First-principles data

compound, space group, theory, energy of mixing from In4N3P and In4As3P in the Cm structure [meV/atom]
In4AsN2P, Cm, DFT (LDA), 87.47